Simulation summary

formula; symmetry; case; method; remark; result; expt.
LiScPb2O6; R3; neutral V(Li), 40-atom supercell, elemental reference states; GGA-PBEsol; -; formation energy E_f 5.49 eV; -
HfCu2(10-11); P6/mmm; 15.6 Å slab; HLE17; -; calculated Eg 0.00 eV; -
Y6ScAlN8; P2/m; neutral Sc(i), 32-atom supercell, elemental reference states; AM05; doubtful: it includes the strain energy of another functional's geometry; formation energy E_f -0.06 eV; -
PbSnSe2; R-3m; -; r²SCAN+SOC; doubtful: it includes the strain energy of another functional's geometry; enthalpy of formation -0.49 eV atom⁻¹; -
orthorhombic magnesium germanium nitride; -; Bi(Mg), x_Bi = 12.5%; r2SCAN meta-GGA; -; "cell length a 5.540 angstrom; b 6.711 angstrom; length of lattice vector c 5.259 angstrom; avg. dopant–NN distance (4 neighbors) 2.461 angstrom; volume change per atom 4.124 %"; -
LaRhP; I41md; Sr substituting for La, 1 in 10; r2SCAN meta-GGA; -; substitution energy 1.11 eV; -
V6MnRu; Amm2; neutral vanadium antisite on the Ru site, 32 atoms per supercell; r2SCAN meta-GGA; -; density of states N(E) averaged over approximately EF ± 0.4 eV 0.973 states/eV per atom; -
Mg2Pd4AuBi; R-3m; -; HSE12s; -; calculated Eg 0.00 eV; -
La5P4Sb; C2/m; neutral V(P) (site 1 of 2), 30-atom supercell, elemental reference states; PET-OMAD-S (machine-learned potential); -; formation energy E_f 2.31 eV; -
Y8As3Te4Se; R-3m; neutral Te(i), 32-atom supercell, elemental reference states; r2SCAN meta-GGA; -; formation energy E_f 2.92 eV; -
Sn2Se3 (tin sesquiselenide); Pnma; (001) facet, 14.3 Å slab; HSE06 hybrid DFT; -; ionization potential 5.51 eV; -
La2PdAs(001); Cmcm; 8.7 Å slab; rMS-RPBEl; doubtful: it includes the strain energy of another functional's geometry; surface energy γ 0.99 J/m²; -
Mn3C2(0001); R-3c; 6.6 Å slab; r2SCAN meta-GGA; -; total magnetic moment per atom 1.54 μB/atom; -
ScBi2S4Br; C2/m; neutral S(Br), 48-atom supercell, elemental reference states; HSE06 hybrid DFT; -; formation energy E_f 2.36 eV; -
GaAl7N8; Fmm2; -; AM05; -; "calculated widest DOS gap near the Fermi level EF 3.010 eV; calculated occupied-unoccupied gap 3.010 eV"; -
Hf5Te6Se2; C2/m; -; MACE-MPA-0 (machine-learned potential); -; bulk modulus B0 47 GPa; -
InSiTe3; P-31m; Bi(In), 1 in every 6 substituted; vdW-DF; doubtful: it includes the strain energy of another functional's geometry; substitution energy 0.17 eV; -
Mg3PtAl3Ge2; P-62m; Sb(Ge), 1 in every 6 substituted; LAK; -; density of states N(E) averaged over approximately EF ± 0.4 eV 0.151 states/eV per atom; -
Cu4Te2S; P2_1/m; -; AM05; -; density of states N(E) averaged over approximately EF ± 0.4 eV 0.475 states/eV per atom; -
MgSiO3 post-perovskite; Cmcm; Pt substituting for Si, 25% Pt; BEEF-vdW; -; "calculated widest DOS gap near the Fermi level EF 2.194 eV; calculated occupied-unoccupied gap 2.194 eV"; undoped MgSiO3 (enstatite, Pbca): band gap = 8.8 eV (300 K, normal-incidence specular reflectance)
ScHfPt4Si2; Amm2; neutral Hf(Pt) (site 2 of 2), 32-atom supercell, elemental reference states; optB88-vdW; doubtful: it includes the strain energy of another functional's geometry; formation energy E_f 1.62 eV; -
TiNbMnRu; F-43m; -; DFT-LDA; -; "density of states N(E) averaged over approximately EF ± 0.2 eV 0.339 states/eV per atom; mean Fermi velocity ⟨vF⟩ 3.901 10⁵ m/s"; -
Ni3Fe; P63/mmc; (0001) surface, 6.0 Å film; SCAN+rVV10; -; workfunction 5.18 eV; -
InGaN2; Pm; Zn(Ga) (site 2 of 3), 1 in every 6 substituted; SevenNet-0 (machine-learned potential); -; substitution energy 1.71 eV; -